First-principles data

tin(IV) fluoride (I4/mmm), under biaxial strain of +1.6% in the (001) plane by rev-vdW-DF2 => calculated lowest direct band-gap energy E_dir 3.213 eV
Si (Ia-3), -1.5% biaxial strain in the (001) plane by DFT-PBE => energy difference ΔE with respect to the unstrained lattice 4.914 meV per atom, direction-averaged in-plane stress σ_ip (positive for tension) -2.786 GPa